Computed values

a-InGaZnO₄ (low density, 5.53 g/cc), In atom (bonded to 6 O; to 5 O without the defect; 2.69 Å from the defect) at interstitial H (charge +1; as a hydroxyl; nearest metals Zn at 2.6 Å, In at 2.7 Å, In at 2.8 Å, Ga at 3.2 Å and Ga at 3.2 Å); HSE06 on r²SCAN geometries (remark: such values missed their lab check, which had only other elements; a learned potential made the glass; includes a lasting rearrangement of the glass); quadrupole coupling C_Q of ¹¹⁵In: -348 MHz